[r²SCAN+rVV10] methylated amorphous SiO2 (a model of SiOCH), with 2.8 Si-CH3 and 1.4 OH per nm², reaction C3H9Si* + H2O → C3H10OSi + H* at a full inhibitor layer of (dimethylamino)trimethylsilane (bound by SiMe3(NMe2) + H* → SiC3H9* + C2H7N; 0.7 per nm²), 1.45 nm² cell (remark: one patch of a glass that a learned potential made; the slab may have a lower form): length of the new H-O bond in the product = 0.96 Å